First-principles data

- LaScCuSi2 [I-4m2]: LAK electronic density of states near the Fermi level (within about 0.2 eV) 0.486 states/eV per atom
- Mg3PCl3 [Pm, no. 6]: r2SCAN+SOC (remark: doubtful) harmonic mean of the directional hole effective masses 0.674 m_e
- Mg3Ca [P63/mmc]: DFT-HSE06 calculated band gap 0.00 eV
- Ru2BaP2 [Fmmm, no. 69]: MACE-MPA-0 (machine-learned potential) V/N 20.3 Å3/atom